An In atom (neighbours O at 2.05, 2.12, 2.23 and 2.26 Å; nearest metal Ga at 3.11 Å; 2.0 Å from the defect) with the most spin in its sphere at an O vacancy with one H 3.9 Å away (charge 0; as H on metal; the missing O was bonded to 1 In, 2 Ga and 1 Zn; the metals nearest to the vacant site are In at 2.0 Å, Zn at 2.3 Å, Zn at 2.4 Å, In at 2.6 Å and Zn at 3.5 Å) in a-InGaZnO4 at a low density of 5.24 g/cm³ was studied in HSE06 on r2SCAN geometries (remark: not checked against measurements; a learned potential made the glass; it may ionize in a larger cell; this method's Ga and In couplings were 30 to 70% too small in two measured radicals; the isotropic part lacks core polarization; this form is never the stable one in HSE06), where its ¹¹⁵In isotropic hyperfine coupling constant equals 3565 MHz, its weakest principal hyperfine coupling to the indium-115 nucleus equals 3497 MHz, its middle eigenvalue of the In-115 hyperfine matrix (ordered by magnitude) equals 3502 MHz and its ¹¹⁵In hyperfine interaction along the principal axis of strongest coupling equals 3697 MHz.